First-principles data

| formula | symmetry | system | theory | result |
|---|---|---|---|---|
| MgPb4Se5 | C2/m | substitutional Li on the Pb site (site 1 of 2), substitution level 1/12 | r²SCAN | a 7.323 angstrom; unit-cell parameter b 4.213 angstrom; unit-cell parameter c 17.63 angstrom; average distance from the dopant site to its 6 nearest neighbors 2.930 angstrom; atomic volume change ΔΩ/Ω_0 -2.697 % |
| SnGe5 | P21 | - | r²SCAN | a 6.039 angstrom; unit-cell parameter b 6.117 angstrom; unit-cell parameter c 7.336 angstrom |
| CoRu4Ta2Ti3 | P4mm | - | r²SCAN | a 3.056 angstrom; unit-cell parameter c 15.66 angstrom |
| AgGaLa6 | C2/m | substitutional Zn on the Ag site, substitution level 1/4 | PBEsol | a 7.511 angstrom; unit-cell parameter b 7.515 angstrom; unit-cell parameter c 9.239 angstrom; average distance from the dopant site to its 8 nearest neighbors 3.177 angstrom; atomic volume change ΔΩ/Ω_0 -0.213 % |
| GeLiLuNi | F-43m | substitutional Mg on the Li site, substitution level 1/8 | r²SCAN | a 6.198 angstrom; average distance from the dopant site to its 8 nearest neighbors 2.741 angstrom; atomic volume change ΔΩ/Ω_0 1.537 % |
| Cd5MgS6 | P3m1 | substitutional Te on the S site (site 2 of 6), substitution level 1/18 | r²SCAN | a 4.166 angstrom; unit-cell parameter c 20.30 angstrom; average distance from the dopant site to its 4 nearest neighbors 2.779 angstrom; atomic volume change ΔΩ/Ω_0 1.890 % |
| ordered Hf0.75Zr0.25C | P4/mmm | substitutional Sc on the Hf site (site 1 of 2), substitution level 1/12 | r²SCAN | a 3.295 angstrom; unit-cell parameter c 9.320 angstrom; average distance from the dopant site to its 6 nearest neighbors 2.345 angstrom; atomic volume change ΔΩ/Ω_0 0.050 % |
| Ba5SnGe2 | Fmmm | - | r²SCAN | a 12.35 angstrom; unit-cell parameter b 12.35 angstrom; unit-cell parameter c 16.86 angstrom |
| Au3NbZr4 | P4/mmm | substitutional In on the Au site (8-fold site), substitution level 1/12 | r²SCAN | a 3.320 angstrom; average distance from the dopant site to its 8 nearest neighbors 3.041 angstrom; atomic volume change ΔΩ/Ω_0 0.750 % |
| Co4Fe3Pt | I4/mmm | - | PBEsol | a 3.902 angstrom; unit-cell parameter c 12.10 angstrom |
| ordered In0.1Al0.9Sb | P1 | - | r²SCAN | a 4.403 angstrom; unit-cell parameter b 7.608 angstrom; unit-cell parameter c 18.08 angstrom |
| N4NbTi3 | Pm-3m | substitutional Bi on the Nb site, substitution level 1/4 | r²SCAN | a 4.341 angstrom; average distance from the dopant site to its 6 nearest neighbors 2.255 angstrom; atomic volume change ΔΩ/Ω_0 3.925 % |